When tetragonal ordered HgSn₀.₅Ge₀.₅As₂ (I-4) is calculated with DFT (LDA), the mean atomic volume is 26.1 Å^3/atom. When alpha-oxygen (O) (P = 4.5 GPa) is calculated with DFT-r2SCAN, the theoretical Eg is 1.57 eV. We ran SevenNet-l3i5 (machine-learned potential) on HfTa3CN3 (P3m1) and found that its elastic tensor component C44 is 128.1 GPa, its VRH Poisson's ratio is 0.325, its longitudinal sound velocity vl (polycrystalline) is 5.928 km s⁻¹, its aggregate shear-wave velocity VS is 3.019 km s⁻¹ and its Debye temperature ΘD from the average sound velocity is 449.9 K. We ran DFT-PBEsol on Cs2VMnF6 (Fm-3m) and found that its VRH Poisson's ratio is 0.314, its longitudinal sound velocity vl (polycrystalline) is 4.702 km s⁻¹, its aggregate shear-wave velocity VS is 2.449 km s⁻¹ and its Debye temperature ΘD from the average sound velocity is 327.0 K. We ran PET-OMat-S (machine-learned potential) on ZrIrPtAu (Pmmm) and found that its mean atomic volume is 16.8 Å^3/atom. We ran RPA@r2SCAN on γ-magnesium hydride (initial space group Pca2_1) and found that its E_f is -0.29 eV atom⁻¹. In experiments on MgH2 (rutile type, P42/mnm), the formation enthalpy is -0.257 eV/atom (298 K). We ran DFT-r2SCAN on rhombohedral Cd₃Zn₄S₇ (R3m) (remark: without LO-TO splitting) and found that its maximum zone-center phonon frequency (no LO-TO splitting) is 342 cm^-1. We ran DFT-PBEsol on hexagonal Hf₄SbC₂As (P-6m2) and found that its near-Fermi-level density of states (DOS, window half-width ≈ 0.2 eV) is 0.451 states/eV per atom, its polycrystalline shear modulus in the Voigt-Reuss-Hill approximation is 85.49 GPa, its aggregate Young's modulus Y (VRH) is 218.8 GPa, its elastic tensor component C11 is 240.3 GPa, its elastic tensor component C12 is 123.7 GPa and its elastic tensor component C13 is 119.1 GPa.